1. H-covered GaN(000-1), reaction SiH2Cl2(g) + H* → SiH2Cl* + HCl(g) (exchange with a surface group; the molecule's Cl atom bonds to the surface group's H atom, and the rest of the molecule stays on the surface) at a surface N atom, H on three top atoms in four, 1.05 nm² cell: HSE06-D3(BJ)//r2SCAN+rVV10 (remark: not checked against measurements; the products lie above the transition state; the saddle covers only part of the step) activation barrier (from the adsorbed state) 0.11 eV, transition-state energy (relative to the separated reactants) -1.87 eV, overall barrier (largest rise from any state to a later one, desorption included) 2.09 eV
2. a-GaZnO (Ga:Zn = 2:1), O atom (of a hydroxyl; neighbours Ga at 1.92 Å (which has 4 O), Zn at 2.04 Å (4 O), Zn at 2.43 Å (5 O); H at 0.992 Å; 0.99 Å from the defect) at interstitial H (charge -1; as a hydroxyl; nearest metals Zn at 2.3 Å, Ga at 2.4 Å, Ga at 2.5 Å, Ga at 2.7 Å and Ga at 2.8 Å): r2SCAN meta-GGA (remark: such values missed their lab check; a learned potential made the glass; metals trap two of the electrons; includes a lasting rearrangement of the glass) quadrupole coupling C_Q of ¹⁷O 5.90 MHz, field-gradient asymmetry η 0.42